First-principles data

r2SCAN gives strontium carbonate (P-62c) a calculated smallest direct band-gap energy E_g,dir of 4.58 eV.
r²SCAN+rVV10 predicts that Bi2SnS5 (Pbam) has a calculated smallest direct band-gap energy E_g,dir of 0.53 eV.
r²SCAN+U predicts that TaMoO5 (C2/c) has a calculated smallest direct band-gap energy E_g,dir of 1.31 eV.
HSE06 predicts that CaSc2O4 (Cmcm) has a calculated smallest direct band-gap energy E_g,dir of 4.69 eV.
r²SCAN+rVV10 predicts that CoHfS3 (C2/m) has a calculated smallest direct band-gap energy E_g,dir of 0.87 eV.
HSE06 predicts that indium oxide fluoride (Fddd) has a calculated smallest direct band-gap energy E_g,dir of 3.11 eV.
HSE06 predicts that PdSiS3 (C2/m) has a calculated smallest direct band-gap energy E_g,dir of 2.61 eV.
HSE06 predicts that NaAgSn2F10·2H2O (P1) has a calculated smallest direct band-gap energy E_g,dir of 4.19 eV and a calculated energy gap including spin-orbit interaction of 3.97 eV.
r2SCAN gives Ca4SnO5 (P2_1/m) a calculated smallest direct band-gap energy E_g,dir of 2.79 eV.
HSE06 predicts that YIr2O6 (P-31m) has a calculated smallest direct band-gap energy E_g,dir of 0.89 eV.
r²SCAN+U+rVV10 gives Sn2VO5 (C2/c) a calculated smallest direct band-gap energy E_g,dir of 0.80 eV.
HSE06 predicts that manganese disulphide (R-3m) has a calculated smallest direct band-gap energy E_g,dir of 1.13 eV.